DFT results

At the rev-vdW-DF2 level, the reaction Cu(hfac)* + H* → Cu* + Hhfac* on Al/Cu-terminated θ-CuAl2(101) (Hhfac: hexafluoroacetylacetone (enol), hfac: hexafluoroacetylacetonate) (remark: this method puts whole depositions too far uphill) shows a ΔE of reaction with adsorbates at infinite separation of 0.51 eV. At the RPBE//rev-vdW-DF2 level, NH3* → NH2* + H* on Ir(111) precovered with 1.9 CH2CHCH2/nm² (1.03 nm² cell) (remark: not checked against measurements) shows a ΔE of reaction with adsorbates at infinite separation of 0.37 eV. At the r2SCAN+rVV10//rev-vdW-DF2 level, the dissociation of adsorbed CH3CH into adsorbed CH3C and H on the Hf/N-terminated HfN(100) surface (remark: not checked against measurements) shows a ΔE of reaction with adsorbates at infinite separation of 0.51 eV. According to rev-vdW-DF2, the reaction N2H4* → 2 NH2* on Ru(10-15) precovered with 2.4 Me-amd per nm² (1.69 nm² cell, Me-amd: N,N'-dimethylacetamidinate) (remark: not checked against measurements) has a ΔE of reaction with adsorbates at infinite separation of -2.03 eV. According to RPBE//rev-vdW-DF2, the dissociation of adsorbed HCHO into adsorbed CH2 and O on Mo(110) with 1.7 preadsorbed ethylbenzene molecules per nm² (1.75 nm² cell, PhEt: ethylbenzene) (remark: not checked against measurements; the search may have missed a lower arrangement of the layer) has a ΔE of reaction with adsorbates at infinite separation of -1.57 eV. According to r2SCAN+rVV10//rev-vdW-DF2, the reaction Al(acac)Cl* → AlCl* + acac* on Al-terminated Ni2Al3(10-11) (acac: acetylacetonate) (remark: this method puts whole depositions too far uphill) has a ΔE of reaction with adsorbates at infinite separation of 0.23 eV. According to RPBE//rev-vdW-DF2, the reaction HI* → H* + I* on Rh(111) precovered with 2.5 Me-amd per nm² (1.57 nm² cell, Me-amd: N,N'-dimethylacetamidinate) (remark: not checked against measurements) has a ΔE of reaction with adsorbates at infinite separation of -2.02 eV. At the RPBE//rev-vdW-DF2 level, the Si3H8* → SiH3SiH2* + SiH3* step on Si-terminated tetragonal-phase MoSi2(112) at an Cl pre-coverage of 8.1 nm⁻² (1.24 nm² cell) (remark: not checked against measurements; the surface itself rearranges; the layer rearranges into a higher form than its reference, and a lower one may exist; the layer has a lower arrangement that the search missed; may include a further rebuilding of the surface) shows a ΔE of reaction with adsorbates at infinite separation of 1.59 eV. According to RPBE//rev-vdW-DF2, the reaction Ti(CH3)2(Cp)* → Ti(CH3)2* + (Cp)* on Si/Ti-terminated C54-TiSi2(131) (axes a < b < c) (remark: this method puts whole depositions too far uphill) has a ΔE of reaction with adsorbates at infinite separation of -0.53 eV. According to r2SCAN+rVV10//rev-vdW-DF2, the surface step Al(C2H5)3Br* + ZrBr3* → Al(C2H5)2Br* + Zr(C2H5)Br3* at the Al-terminated (110) facet of D0_23-type ZrAl3 (remark: this method puts whole depositions too far uphill) has a ΔE of reaction with adsorbates at infinite separation of -1.23 eV. According to ωB97M-V//r2SCAN+rVV10, the ligand transfer F* + Htfac → tfac* + HF (tfac = trifluoroacetylacetonate), which hands tfac to a top Si atom (originally bonded to 3 O and 1 F) on (101) surface of α-cristobalite SiO2 with 4.9 F/nm² (1.63 nm² cell) (remark: not checked against measurements; the product has a lower form) has an energy change of reaction, separated reactants to products after desorption of 0.77 eV and an energy change on desorption of the gaseous product of 0.18 eV. At the ωB97M-V//r2SCAN+rVV10 level, the ligand transfer F* + Hhfac → hfac* + HF, which hands hfac to a top Si atom (originally bonded to 3 N and 1 F) on β-Si3N4(0001) with 6.0 F and 6.0 NH per nm² (1.50 nm² cell) (remark: not checked against measurements; the product has a lower form) shows an energy change of reaction, separated reactants to products after desorption of 0.80 eV and an energy change on desorption of the gaseous product of 0.52 eV. According to RPBE//rev-vdW-DF2, the bond scission of adsorbed CH3NH that gives CH3N* and H* on platinum (111) (remark: not checked against measurements) has a ΔE of reaction with adsorbates at infinite separation of -0.18 eV.